[HSE06] L12 Ni3Ge (Pm-3m), (311) surface, 6.4 Å film (remark: doubtful: it includes the strain energy of another functional's geometry): γ_surf = 2.14 J/m2
[LDA] Mg3CdSe4 (P-43m, No. 215), substitutional P impurity at the Se site (P_Se), 1 in 16: computed max. energy gap near EF = 1.522 eV, computed energy gap between occupied and unoccupied states = 0.000 eV